{"formula": "indium silver titanium oxide InAgTi2O6", "sg": "I-42m", "xc": "PBE", "formation energy per atom [eV atom⁻¹]": -2.08}
{"formula": "Ag2CdSn", "sg": "P3m1", "xc": "MACE-MPA-0 (machine-learned potential)", "formation energy per atom [eV atom⁻¹]": 0.05}
{"formula": "Zr2TiSe6", "sg": "P-3m1", "xc": "PBEsol", "remark": "doubtful: it includes the strain energy of another functional's geometry", "formation energy per atom [eV atom⁻¹]": -0.98}
{"formula": "WNbCN", "sg": "R3m", "xc": "PBE", "formation energy per atom [eV atom⁻¹]": -0.35}
{"formula": "CaNbAsO6", "sg": "P312", "xc": "MACE-MPA-0 (machine-learned potential)", "formation energy per atom [eV atom⁻¹]": -2.38}
{"formula": "HfSi3O8", "sg": "P3", "xc": "RPBE", "remark": "doubtful: it includes the strain energy of another functional's geometry", "formation energy per atom [eV atom⁻¹]": -2.63}
{"formula": "TiGeSi", "sg": "F222", "xc": "PBE", "formation energy per atom [eV atom⁻¹]": -0.46}
{"formula": "ordered Hf0.75Ti0.25O2", "sg": "P2/m", "xc": "LAK", "remark": "doubtful: it includes the strain energy of another functional's geometry", "formation energy per atom [eV atom⁻¹]": -3.79}